compound  symmetry  system  method  remark  E_f [eV]
ordered Ta₀.₆₂₅Nb₀.₃₇₅C  #123  neutral Va_Ta defect (site 2 of 2), 32-atom supercell, elemental reference states  DFT (PBEsol)  doubtful  4.68
In₃Se₈Sn₃  #166  neutral Sn_Se defect (next to 2 In and 2 Sn), 28-atom supercell, elemental reference states  MACE-MPA-0 (machine-learned potential)  -  0.35
trigonal BaSi2  P-3m1  neutral Au interstitial, 27-atom cell, Ba-rich  DFT (PBEsol)  -  1.09
Pt₂RhY  #123  neutral Yᵢ defect, 32-atom supercell, elemental reference states  HSE06 hybrid DFT  doubtful: it includes the strain energy of another functional's geometry  1.64
AgAl₄Ti₃  #10  neutral Va_Ag defect, 32-atom supercell, elemental reference states  BEEF-vdW  doubtful: it includes the strain energy of another functional's geometry  0.63
Pd14AuBi  P4/mmm  neutral Au-on-Pd antisite (site 4 of 5), 32-atom cell, from the pure elements  N12  doubtful: it includes the strain energy of another functional's geometry  -0.26
Al₂Cu₃Pt₂  #160  neutral Va_Cu defect (next to 6 Al and 6 Cu), 28-atom supercell, elemental reference states  DFT (PBEsol)  -  1.09
Cu₃SbTe₄  #121  neutral Va_Cu defect (site 1 of 2), 40-atom supercell, elemental reference states  r2SCAN meta-GGA  -  0.37
SbTeTi  #12  neutral Sb_Ti defect, 30-atom supercell, elemental reference states  r2SCAN meta-GGA  -  3.67
C₃V₄  #65  neutral Va_C defect (site 1 of 2), supercell size: 28 atoms, chemical potential limit: V-rich  PET-OMAD-S (machine-learned potential)  -  0.82
RuZn₃Zr₂  #166  neutral Va_Zn defect, 24-atom supercell, elemental reference states  r2SCAN meta-GGA  -  2.13
BaGa₆Ir  #123  neutral Va_Ga defect (next to 5 Ga), 32-atom supercell, elemental reference states  PET-MAD-S 1.6 (machine-learned potential)  -  0.95
CGe₆Si₅Sn₂  #1  neutral Siᵢ defect, 28-atom supercell, elemental reference states  N12  doubtful: it includes the strain energy of another functional's geometry  0.08
AuGeNa  #44  neutral Va_Na defect (site 2 of 2), 24-atom supercell, elemental reference states  HSE06 hybrid DFT  doubtful: it includes the strain energy of another functional's geometry  1.71
CoSi₃Zr  #65  neutral Va_Si defect (site 3 of 3), 50-atom supercell, elemental reference states  HSE06 hybrid DFT  doubtful: it includes the strain energy of another functional's geometry  2.79
LiMgPtSb  F-43m  neutral Mg-on-Li antisite, 32-atom cell, from the pure elements  vdW-DF  doubtful: it includes the strain energy of another functional's geometry  1.80
AgSeTeY  #35  neutral Va_Se defect, 32-atom supercell, elemental reference states  HSE06 hybrid DFT  doubtful: it includes the strain energy of another functional's geometry  3.09
grattarolaite (Fe₃O₇P)  -  neutral P_Fe defect, 33-atom supercell, elemental reference states  DFT (PBEsol)  not the ground state  -3.43
NiSiZr  #44  neutral Cᵢ defect, 24-atom supercell, elemental reference states  HSE06 hybrid DFT  doubtful: it includes the strain energy of another functional's geometry  0.65
Al₄HfTa  #216  neutral Al_Hf defect, 48-atom supercell, elemental reference states  DFT (PBEsol)  -  1.60
HS₂Sb  #2  neutral Sb_S defect (next to 1 H), 32-atom supercell, elemental reference states  MACE-MPA-0+D3(BJ) (machine-learned potential)  -  1.42
C₂CuNZr₄  #166  neutral C_N defect, 32-atom supercell, elemental reference states  HSE06 hybrid DFT  doubtful: it includes the strain energy of another functional's geometry  1.60
GeSi₃Sn₂  #156  neutral Va_Si defect (site 6 of 6), 36-atom supercell, elemental reference states  HSE06 hybrid DFT  doubtful: it includes the strain energy of another functional's geometry  1.76
indium arsenide  -  neutral In_As defect, supercell size: 32 atoms, chemical potential limit: As-rich  DFT-LDA  doubtful: it includes the strain energy of another functional's geometry  2.08